According to vdW-DF3-opt1, AsSc₂Se (Pmmn) has a density of states N(E) averaged over approximately E_F ± 0.2 eV of 0.405 states/eV per atom.

According to RPA@r2SCAN, TaS₂ (tantalum disulphide) (Fmm2) (relaxed from Cmm2) has an energy relative to the Fmm2 phase of 0.78 meV/atom.

At the optB86b-vdW level, Ca2Zn4AlSi3 (C222) (remark: doubtful) shows a density of states N(E) averaged over approximately E_F ± 0.2 eV of 0.216 states/eV per atom.

At the OFR2 level, C₅MoSi₄ (R3m) (+1% isotropic strain within the (0001) plane) shows a density of states N(E) averaged over approximately E_F ± 0.2 eV of 0.133 states/eV per atom.

According to WC, Ga₃Zn (P4/mmm) has a density of states N(E) averaged over approximately E_F ± 0.2 eV of 0.400 states/eV per atom and an average v_F of 11.74 10⁵ m/s.

According to SevenNet-l3i5 (machine-learned potential), Al₅Mn₂V (I4/mmm) has an enthalpy of formation of -0.27 eV per atom.

At the GGA-PBEsol level, Al₃GaInSb₅ (R3m) (29% unlike-species pairs, R3m ordering) shows an energy measured from that of the R3m ordering with an unlike-pair fraction of 14% of -0.430 meV/atom.

At the r²SCAN level, Mg3VNi4 (R-3m) shows an atomic volume of 13.1 Å³ per atom.

According to TPSS, CNVZr (R3m) (+1% uniaxial strain parallel to [0001]) has an atomic volume of 10.7 Å³ per atom.

At the WC level, O₆V₂Y (P3̄1m) shows a net magnetic moment μ of 0.11 Bohr magnetons per atom.

At the LDA level, MoP2 (Cmc21) (at 12 GPa) shows a density of states N(E) averaged over approximately E_F ± 0.2 eV of 0.151 states/eV per atom.

According to GGA-PBEsol, Al5Ga2P6As (R3m) (at 3 GPa) has a m_e* of 0.32 m0.

At the LDA level, AlHg₂RbTe₄ (I222) shows a m_e* of 0.18 m0.

According to EAM (force field), PdCoPt4 (Pmmm) has a bulk modulus K of 278 GPa.

At the HSE level, Fe₃RhSi₄ (R3) (remark: doubtful) shows an atomic volume of 11.9 Å³ per atom.

According to TM, GaNb₄O₈ (F4̄3m) has an atomic volume of 11.9 Å³ per atom.

At the HSE level, AsLa₃S₃ (P2₁/m) (-1.6% uniaxial strain parallel to [001]) shows a maximum first-shell bond length around lanthanum of 3.138 Å and a ⟨ε_⊥⟩ of 0.445 %.

At the r²SCAN level, Ti8Re (I4/mmm) (remark: without LO-TO splitting) shows a highest-frequency Γ mode without LO–TO splitting of 273 1/cm.

According to LDA, MnPt5Sb (P4/mmm) has a density of states N(E) averaged over approximately E_F ± 0.2 eV of 0.452 states/eV per atom, a DOS spin polarization near E_F of 46.28 %, a Voigt–Reuss–Hill shear modulus of 81.10 GPa, a Hill-averaged Young's modulus of 216.8 GPa, an elastic stiffness coefficient c11 of 304.3 GPa and an elastic stiffness coefficient c12 of 185.3 GPa.

According to HSE, BeHg3S4 (P-43m) (+2.4% biaxial strain in the (001) plane, other dimensions held) (remark: doubtful) has a hole effective mass m_h* harmonically averaged over directions of 0.901 m0.

At the SG4 level, Ag5Al2 (P-1) shows a density of states N(E) averaged over approximately E_F ± 0.2 eV of 0.265 states/eV per atom.

In experiments on Ti (P63/mmc), the bulk modulus is 105.1 GPa (isothermal). According to EAM (force field), Ti (Fm-3m) has a bulk modulus K of 99 GPa.

At the r²SCAN level, LiFeSe2 (I41/amd) shows a theoretical energy gap of 0.00 eV.

According to PET-OMat-S (machine-learned potential), GeSnTe₂ (P4/mmm) has an atomic volume of 30.1 Å³ per atom.